According to rev-vdW-DF2, the reaction Ti(N(CH3)2)3(Cp)* → Ti(CH3NCH2)(N(CH3)2)2(Cp)* + H* on Si-terminated C54-TiSi2(111) precovered with 4.4 I per nm² (1.82 nm² cell) has a C-H distance in the transition state (breaking bond) of 1.59 Å, a magnitude of the transition state's imaginary frequency (rigid slab) of 512 cm-1, a net Bader charge on the adsorbate in the transition state of 0.10 e and a zero-point correction to the forward barrier of -0.09 eV.
At the rev-vdW-DF2 level, CH$_{3}$CH$_{2}$OH(a) → CH$_{2}$CH$_{2}$OH(a) + H(a) on the Mo(110) surface with a preadsorbed chlorine density of 8.9 atoms/nm² (1.12 nm² cell) (remark: the layer rearranges into a higher form than its reference, and a lower one may exist) shows a C-H distance in the transition state (breaking bond) of 1.65 Å, a magnitude of the transition state's imaginary frequency (rigid slab) of 954 cm-1, a net Bader charge on the adsorbate in the transition state of -0.35 e and a zero-point correction to the forward barrier of -0.14 eV.
At the rev-vdW-DF2 level, the bond scission of adsorbed CHCF that gives CCF* and H* on iridium (100) shows a C-H distance in the transition state (breaking bond) of 1.51 Å, a magnitude of the transition state's imaginary frequency (rigid slab) of 868 cm-1, a net Bader charge on the adsorbate in the transition state of -0.45 e and a zero-point correction to the forward barrier of -0.15 eV.
According to rev-vdW-DF2, bond scission in adsorbed CH$_{3}$CH$_{2}$CH$_{3}$ yielding CH$_{3}$CHCH$_{3}$* + H* on the Ni/Si termination of NiSi(010) (Miller indices for b < a < c) has a C-H distance in the transition state (breaking bond) of 1.46 Å, a magnitude of the transition state's imaginary frequency (rigid slab) of 1344 cm-1, a net Bader charge on the adsorbate in the transition state of -0.30 e and a zero-point correction to the forward barrier of -0.18 eV.
At the rev-vdW-DF2 level, Ru(C2H5)Cp(CO)2* → Ru(C2H4)Cp(CO)2* + H* on Ru(10$\bar{1}$5) with 4.1 co-adsorbed C$_{2}$H$_{5}$ per nm² (1.69 nm² cell) shows a C-H distance in the transition state (breaking bond) of 1.53 Å, a magnitude of the transition state's imaginary frequency (rigid slab) of 814 cm-1, a net Bader charge on the adsorbate in the transition state of -1.05 e and a zero-point correction to the forward barrier of -0.10 eV.
At the rev-vdW-DF2 level, the elementary step C$_{2}$H$_{5}$* + O* → C$_{2}$H$_{4}$* + OH* on Rh(100) (remark: a lower path, on which other bonds change too, may exist) shows a C-H distance in the transition state (breaking bond) of 1.44 Å, a H-O distance in the transition state (forming bond) of 1.44 Å, a magnitude of the transition state's imaginary frequency (rigid slab) of 1300 cm-1, a net Bader charge on the adsorbate in the transition state of -0.67 e and a zero-point correction to the forward barrier of -0.11 eV.
At the rev-vdW-DF2 level, the reaction Ni(CH2CHCH2)(Cp)* → Ni(CH2CHCH)(Cp)* + H* on Al/Ni-terminated NiAl(110) precovered with 12.8 Al per nm² (0.94 nm² cell) (remark: the surface itself rearranges) shows a C-H distance in the transition state (breaking bond) of 1.54 Å, a magnitude of the transition state's imaginary frequency (rigid slab) of 1155 cm-1, a net Bader charge on the adsorbate in the transition state of -3.56 e and a zero-point correction to the forward barrier of -0.16 eV.
According to rev-vdW-DF2, *CH$_{2}$C(C)O → *CHC(C)O + *H on the Al/Ru-terminated RuAl(110) facet has a C-H distance in the transition state (breaking bond) of 1.66 Å, a magnitude of the transition state's imaginary frequency (rigid slab) of 839 cm-1, a net Bader charge on the adsorbate in the transition state of -1.96 e and a zero-point correction to the forward barrier of -0.22 eV.